Formula & Space group & System & Method & Remark & Result \\
\hline
PbSn & R-3m & started as CuPt type & WC & doubtful & mean Fermi speed 13.31 10⁵ m/s \\
BaHf$_{2}$O$_{6}$Pb & P4/mmm & - & SevenNet-0 (machine-learned potential) & - & E$_{form}$ -3.0 eV/atom \\
CoGePd$_{3}$Si$_{3}$ & Pm & at 8 GPa & PBE & - & mean atomic volume 14 Å³ per atom \\
HfSSe & P-3m1 & - & PET-MAD-S 1.6+D3(BJ) (machine-learned potential) & without LO-TO splitting & highest phonon wavenumber at q = 0 (without LO–TO splitting) 319 cm⁻¹ \\
HfO$_{6}$Ta$_{2}$ & P-3m1 & - & MACE-MPA-0 (machine-learned potential) & doubtful: it relaxed to a cell whose proportions differ from the given one's by over 8% & mean atomic volume 11 Å³ per atom \\
NaCl-type SSr & - & - & PBEsol & - & isotropic Poisson ratio (VRH) 0.233; polycrystalline longitudinal sound velocity 5.167 km/s; polycrystalline shear wave velocity 3.049 km/s; Θ$_{D}$ (elastic) 336.5 K \\
Ti2NiSi6 & Immm & - & PBEsol & - & E$_{form}$ -0.3 eV/atom \\
AlN & F-43m & +1.6% biaxial strain in the (110) plane, other dimensions held & PBE & - & mean nearest-neighbour distance 1.921 Å; shortest bond length from N to its first coordination sphere 1.921 Å; maximum first-shell N–neighbour separation r$_{max}$ 1.932 Å \\
ordered Mg$_{0.5}$Hg$_{0.5}$Te & R3m & - & r2SCAN & - & mean atomic volume 35 Å³ per atom \\
HfO$_{6}$SrTi$_{2}$ & P4/mmm & - & HSE06 & - & calculated bandgap energy 0.0 eV \\
Y3Sc2InN6 & Cm & -1% biaxial strain in the (001) plane & SevenNet-l3i5 (machine-learned potential) & - & mean atomic volume 13 Å³ per atom \\
BRu$_{6}$Si$_{2}$ & P-62m & - & PBE & - & crystallographic density D$_{x}$ 9.889 g/cm³; mean nearest-neighbour distance 2.350 Å; cell parameter a 6.818 Å; c 2.809 Å; average distance from the Ru site to its first coordination shell 2.629 Å \\